First-principles data

With r2SCAN meta-GGA, we obtain for one impact of a neutral 5 eV H atom on clean (111) surface of copper (incident along the normal, on a line that passes 0.71 Å from Cu at the top and 1.90 Å from Cu at the top, slab at 0 K, at the moment of the greatest force on the projectile) (remark: not checked against measurements; one trajectory, not a mean; leaves out the loss to the electrons, which may be larger) a system potential energy measured from that of the unperturbed target and the free projectile of 1.61 eV. With r²SCAN ΔSCF on r²SCAN+rVV10 geometries, we obtain for a Sb atom (in C6H19N3Sb; bonded to 3 N, and to O of the surface) of reacted Sb(NMe2)3 (turned into C6H19N3Sb (with H from the slab, on O)) on (101)-oriented α-cristobalite SiO2 with a single-silanol surface concentration of 4.9 × 10¹⁴ cm⁻² (surface coverage 0.61 nm⁻²) (remark: not checked against measurements; other products may be lower) an initial-state part of the Sb 3d5/2 shift (relative to Sb bonded to 3 N in gaseous Sb(NMe2)3) of 1.21 eV. Calculations on a Ga atom (bonded to 4 O; 3.99 Å from the defect) at interstitial H (charge +1; as a hydroxyl; nearest metals Zn at 2.4 Å, In at 2.5 Å, Zn at 2.6 Å, In at 2.7 Å and Ga at 3.0 Å) in amorphous mixed oxide of indium, gallium and zinc in the atomic proportions 4:2:3 with r2SCAN meta-GGA (remark: such values missed their lab check; a learned potential made the glass; the sign means little, as η is near 1) yield a C_Q (e²qQ/h) of ⁷¹Ga of 5.7 MHz and an EFG asymmetry parameter η of 0.90. Calculations on gaseous Mo(OMe)3⁺ (cation of: trimethoxomolybdenum) with ωB97M-V//ωB97X-D3(BJ) (remark: a ground state's spin is unsure) yield a GS spin multiplicity of 1. With transition-state theory on optB88-vdW//r²SCAN+rVV10, we obtain for the reaction [C5H14NSi]* + Mo(MeCp)(CO)2(NO) → MeCp* + [C5H14NSi]Mo(CO)2(NO)* (Mo(MeCp)(CO)2(NO) = dicarbonyl(methylcyclopentadienyl)(nitrosyl)molybdenum) at a full inhibitor layer of (dimethylamino)trimethylsilane (bound by SiMe3(NMe2) → SiC5H14N* + ½ H2; 2.0 per nm²) on clean molybdenum (110) surface (1.54 nm² supercell, gas pressure 10 Pa) (remark: not checked against measurements; from a constrained structure, not a true saddle; with estimated vibrations) a log10 of the forward rate constant from the adsorbed state (s⁻¹) at 250 °C of -11.4. With ωB97M-V//ωB97X-D3(BJ), we obtain for an intermediate in the gas-phase ligand-exchange reaction Ir(CH2CHCH2)(CO)3 + AlH3 → IrH(CO)3 + AlH2(CH2CHCH2) (singlet, containing both reactant and product bonds, off the reaction pathway) (remark: not checked against measurements) a ΔH(298 K) relative to separated reactants of -101.2 kJ/mol. With r²SCAN+rVV10, we obtain for polar orthorhombic (Pca21) HfO2 with Ba on 3.12% of the cation sites and compensating vacancies on 1.56% of the O sites (Hf31BaO63 SQS (one configuration), (001) film, in-plane strain +1% biaxial, single domain, long axis labelled 1, polarization axis labelled 3 with its sense taken from the fluorite parent) (remark: not checked against measurements) an elastic tensor component C44 of 92 GPa, an elastic tensor component C55 of 83 GPa and an elastic tensor component C66 of 117 GPa. Calculations on Hf-site Au in monoclinic hafnium(IV) oxide (P21/c) (total magnetic moment 1 μB for q = -2 and 0 μB for q = -3) with r2SCAN meta-GGA (remark: it has rearranged away from the named sites; this method missed its lab check) yield a (-2/-3) defect level above the top of the valence band of 2.82 eV and a (-2/-3) defect level below the bottom of the conduction band of 1.76 eV. Calculations on the etch step (*Ge)(*Si)(*SiF)SiF + HF(g) → (*Si)(*SiF)SiF2 + *GeH (HF breaking the Si-Ge back bond; Ge in place of one of the site's Si neighbours) on dimerized Si(100)-(2×1) with one terminal Si-F bond per dimer atom (1.18 nm² slab model) with RPBE//r²SCAN+rVV10 (remark: r2SCAN+rVV10 missed its lab check on barriers) yield an energy barrier from the adsorbed reactants to the transition state of 1.46 eV, a transition-state energy relative to the separated reactants of 1.46 eV and a reverse activation energy of 1.56 eV. With r²SCAN on HSE06 geometries, we obtain for a F interstitial defect complexed with a F interstitial defect in indium gallium zinc oxide (InGaZnO4) (P2/m) (Ga and Zn ordered in rows, charge -1, spin 1/2, about Cs symmetry, nucleus: F with 1 Ga at 1.89 Å and 1 Zn at 1.99 Å, part of the defect, 2.61 Å from the atom with the most spin, mean of 2 alike) (remark: this charge is never the stable one) a Voronoi spin population of the atom of 0.003 electrons. With HISS, we obtain for C-site Be in 4H-carborundum (at the k site of C, total magnetic moment 2 μ_B for q = 0 and 1 μ_B for q = -1) (remark: the same atoms are lower as another defect; the spin is unsure) a mass-weighted lattice relaxation ΔQ between the 0 and -1 charge states of 0.96 amu^½ Å and a max. atomic displacement, 0/-1 of 0.08 Å. Calculations on an isolated pair of neutral Mo and Tl atoms (lowest electronic state found, relative to the separate atoms) with scalar-relativistic MP2 (remark: not checked against measurements) yield an interaction energy at a separation of 1 Å of 283.4 eV.